First-principles data

β-Ga2O3, Al-Zn pair (Al_Ga–Zn_Ga), charge 0, spin 1/2, on the Ga site with 4 O at a mean 1.84 Å and the Ga site with 6 O at a mean 2.00 Å, about C1 symmetry, nucleus: Zn with 4 O at 1.89 to 2.03 Å, part of the defect, 2.03 Å from the atom with the most spin; PBEsol on HSE06 geometries (remark: the isotropic part lacks core polarization); isotropic ⁶⁷Zn hyperfine coupling a -11.1 MHz; axial ⁶⁷Zn hyperfine coupling b (A∥ = a + 2b) -2.60 MHz
zinc oxide ZnO, Ag-Al pair (Ag_Zn–Al_Zn), charge +1, spin 1/2, about C1 symmetry, nucleus: Zn with 4 O at 1.96 to 1.99 Å, 3.36 Å from the atom with the most spin; DD-PBE0 on HSE06 geometries (remark: the isotropic part lacks core polarization); isotropic ⁶⁷Zn hyperfine coupling a -6.34 MHz; axial ⁶⁷Zn hyperfine coupling b (A∥ = a + 2b) 0.80 MHz